Calculated properties

crystal, symmetry, method, remark, magnetic moment [μB/atom]
lithium tin antimonide Li2SnSb, "Fm-3m, No. 225", r2SCAN meta-GGA, -, 0.00
Rb2LiTeBr, "P4/nmm, No. 129", r2SCAN meta-GGA, -, 0.00
ThTiBr4Cl4, "C2, No. 5", r2SCAN+rVV10, -, 0.00
barium lead titanium oxide Ba2PbTiO6, "R-3m, No. 166", r2SCAN meta-GGA, -, 0.00
Tl2Ge2Se3, "R-3m, No. 166", r2SCAN meta-GGA, -, 0.00
plutonium chloride PuCl2, "P42/mnm, No. 136", r2SCAN+rVV10, -, 2.00
holmium aluminum germanide Ho2AlGe2, "P4/mbm, No. 127", r2SCAN meta-GGA, 4f moments left out, 0.00
HfBeSi, P63/mmc, r2SCAN+rVV10, -, 0.00